Calculated properties

When a neutral Bi-on-Cu antisite in CuSnBi [F-43m] (24-atom cell) is calculated with HSE06, the calculated energy gap between occupied and unoccupied states is 0.000 eV.
When a Sn-on-As substitution (SnAs) (site 1 of 2) in Rb2As2SSe3 [P1] (1/8 substitution) is calculated with r2SCAN50, the calculated energy gap between occupied and unoccupied states is 3.528 eV, the net spin magnetic moment per cell is 1 μB and the maximum atom-resolved spin moment is 0.234 μB.
We ran PBEsol on a P-on-O substitution (PO) (site 3 of 3) in BiY3O3 [P-1] (1/12 substitution) and found that its calculated energy gap between occupied and unoccupied states is 0.000 eV.
When a neutral Cr interstitial in CrAlSe3 [Cmc21] (30-atom cell) is calculated with HISS, the calculated energy gap between occupied and unoccupied states is 0.610 eV, the net spin magnetic moment per cell is 24 μB and the maximum atom-resolved spin moment is 3.753 μB.
We ran r2SCAN+D3(BJ) on a P-on-Se substitution (PSe) (site 2 of 5) in Zn2Cd6Se5Te3 [P3m1] (1/15 substitution) and found that its calculated energy gap between occupied and unoccupied states is 0.000 eV.
When a neutral I vacancy in Cs2PtI6 [Fm-3m] (36-atom cell) is calculated with PBEsol (remark: doubtful: the moment doesn't fit the electron count, so bands are partly filled on this k-mesh), the calculated energy gap between occupied and unoccupied states is 0.000 eV.
We ran rMS-RPBEl on a Hf-on-In substitution (HfIn) (site 3 of 7) in AlIn7P2Sb6 [Pm] (1/14 substitution) and found that its calculated energy gap between occupied and unoccupied states is 0.000 eV.
We ran PBEsol on In7As5Sb2 [Cm] and found that its calculated energy gap between occupied and unoccupied states is 0.000 eV.
When Ti substituting for Nb (site 3 of 6) in Nb3S5 [P1] (1 in 12) is calculated with HSE06, the calculated energy gap between occupied and unoccupied states is 0.000 eV.
When a neutral P vacancy (next to 4 In) in In4GaP2Sb3 [P1] (30-atom cell) is calculated with r2SCAN, the calculated energy gap between occupied and unoccupied states is 0.000 eV.
When a Na-on-In substitution (NaIn) in WZ indium arsenide (1/18 substitution) is calculated with AM05 (remark: doubtful: the moment doesn't fit the electron count, so bands are partly filled on this k-mesh), the calculated energy gap between occupied and unoccupied states is 0.000 eV.
When Cd2HgTe3 [Cc] is calculated with rev-vdW-DF2, the calculated energy gap between occupied and unoccupied states is 0.073 eV.
When a Sn-on-Al substitution (SnAl) in AlInSbAs [P3m1] (1/9 substitution) is calculated with PBEsol, the calculated energy gap between occupied and unoccupied states is 0.000 eV.
When a Sb-on-S substitution (SbS) (site 3 of 3) in Mo2W2S3Te5 [P3m1] (1/12 substitution) is calculated with r2SCAN+rVV10 (remark: doubtful: the moment doesn't fit the electron count, so bands are partly filled on this k-mesh), the calculated energy gap between occupied and unoccupied states is 0.000 eV.
We ran HSE06 on a Sn-on-Sb substitution (SnSb) (site 1 of 4) in Al8PAs3Sb4 [R3m] (x_Sn = 25%) and found that its calculated energy gap between occupied and unoccupied states is 0.000 eV.
When a Te-on-Se substitution (TeSe) (site 4 of 4) in Ga3InSe4 [P63mc] (1/24 substitution) is calculated with rVV10, the calculated energy gap between occupied and unoccupied states is 0.144 eV.
We ran OFR2 on a Se-on-Al substitution (SeAl) in zinc-blende aluminum phosphide [F-43m] (1/27 substitution) and found that its calculated energy gap between occupied and unoccupied states is 0.000 eV.
We ran WC on Lu substituting for Te (next to 3 As) in Ge2As2Te5 [P-3m1] (20% Lu) and found that its calculated energy gap between occupied and unoccupied states is 0.000 eV.
When an In-on-Sn substitution (InSn) (site 2 of 3) in Sn3Pb3SSe5 [P3m1] (1/12 substitution) is calculated with HSE06, the calculated energy gap between occupied and unoccupied states is 0.000 eV.
We ran r2SCAN on In4N2PAs [P-42m] and found that its calculated energy gap between occupied and unoccupied states is 0.000 eV.
We ran HSE06 on the neutral Ti self-interstitial (Ti_i) in TiZr2GeO8 [C222] (48 atoms per supercell) and found that its calculated energy gap between occupied and unoccupied states is 0.288 eV, its net spin magnetic moment per cell is 2 μB and its maximum atom-resolved spin moment is 0.664 μB.
We ran HSE06 on neutral Ge on the I site (GeI) (next to 1 Ge and 2 Sr) in a sheet of SrGe2I6 (27 atoms per supercell) and found that its calculated energy gap between occupied and unoccupied states is 1.405 eV, its net spin magnetic moment per cell is 3 μB and its maximum atom-resolved spin moment is 0.873 μB.
We ran HSE06 on an As-on-Te substitution (AsTe) (next to 4 Hg) in Zn2Hg4Se3Te3 [Pm] (1/6 substitution) and found that its calculated energy gap between occupied and unoccupied states is 0.000 eV.
When a neutral As vacancy (site 1 of 3) in In4NAs3 [P21] (32-atom cell) is calculated with SCAN+rVV10, the calculated energy gap between occupied and unoccupied states is 0.000 eV.